Simulation summary

When Li2NiAl8 (space group P4/mmm, no. 123) is calculated with r²SCAN, the per-atom electron population of the occupied Ni(3d) states is 8.9, the occupied Ni 3d band center relative to the Fermi level is -2.80 eV, the per-atom electron population of the occupied Al(3p) states is 2.2 and the occupied Al 3p band center relative to the Fermi level is -3.70 eV.
We ran r²SCAN on LaYMg3 (space group Imma) and found that its magnetic moment per atom is 0.0 μB per atom.
We ran r²SCAN on Y2Ir3Ge5 (space group Cmc21, no. 36) and found that its per-atom electron population of the occupied Ge(4p) states is 2.7 and its occupied Ge 4p band center relative to the Fermi level is -3.67 eV.
When HfZrCO (space group R3m) is calculated with r²SCAN, the nearest-neighbour Hf–C distance is 2.22 angstrom, the nearest-neighbour Zr–C distance is 2.28 angstrom and the nearest-neighbour Hf–O distance is 2.36 angstrom.
When Ba2Ag6InAl (space group C2/m) is calculated with r²SCAN, the interband contribution to ε2 at 0.5 eV is 86, the interband contribution to ε2 at 0.75 eV is 58, the interband contribution to ε2 at 1 eV is 31, the interband contribution to ε2 at 1.25 eV is 24, the interband contribution to ε2 at 1.5 eV is 19 and the interband contribution to ε2 at 2 eV is 12.
We ran r2SCAN+U shifted to the HSE06 gap on Mo13O33 (space group P1, no. 1) and found that its long-wavelength refractive index is 3.16, its high-frequency relative permittivity is 10.0, its RI at 589 nm is 2.28, its Δn(λ → ∞) is 0.644, its birefringence at a wavelength of 589 nm is 0.186 and its direct absorption onset at α = 1 μm⁻¹ is 0.64 eV.
When Cu2ZnAl (space group P4/mmm, no. 123) is calculated with r²SCAN, the density of states at the Fermi level is 0.19 per eV per atom.
We ran r²SCAN on ordered Hf0.25Zr0.75Nb2 (space group R3m, no. 160) and found that its C11 is 178 GPa, its C12 is 126 GPa, its C13 is 127 GPa, its C33 is 176 GPa, its C44 is 26.1 GPa and its C14 is 1.2 GPa.
When FrCoF4 (space group P-1) is calculated with r2SCAN+U, the volume per atom is 19 Å³ per atom.
When Y2CuIn (space group P4/mmm, no. 123) is calculated with r²SCAN, the L* (CIELAB colour) is 76, the CIE a* is 2, the CIELAB b* is 0.00 and the chroma (C*ab) is 2.
When AuGaI4 (space group I-4, no. 82) is calculated with r2SCAN shifted to the HSE06 gap with spin–orbit coupling, the computed onset–gap separation (E_onset − E_gap) is 0.02 eV, the direct absorption onset at α = 10 μm⁻¹ is 3.07 eV, the α_direct at λ = 589 nm is 0.00 per μm and the limiting efficiency of a 0.5-micrometre-thick solar cell based on the direct absorption spectrum is 9.9 %.
We ran r²SCAN on HfNi2ZnSb2 (space group I-42d) and found that its absorption cross section per particle volume (C_abs/V) for a small sphere immersed in water, 400 to 700 nm is 8.9 μm²/μm³ and its absorption cross section per particle volume (C_abs/V) for a small sphere immersed in water, 700 to 1350 nm is 2.4 μm²/μm³.
When MnNi4Cu3 (space group P2/c) is calculated with r²SCAN, the magnetic moment per atom is 0.7 μB per atom.
We ran r²SCAN on Tl3MgHg2F9 (space group P-3m1, no. 164) and found that its conduction-band effective mass is 2.20 m_0.
When SrMgNi8Sn4 (space group I422, no. 97) is calculated with r²SCAN, the mean Bader basin volume V_Bader of Sr is 17.7 Å3, the mean Bader basin volume V_Bader of Mg is 7.7 Å3, the mean Bader basin volume V_Bader of Ni is 14.8 Å3 and the mean Bader basin volume V_Bader of Sn is 20.6 Å3.
When Ir5In2B4 (space group Cm, no. 8) is calculated with r²SCAN, the average QTAIM charge of Ir is -0.57 e, the average QTAIM charge of In is 1.02 e and the average QTAIM charge of B is 0.20 e.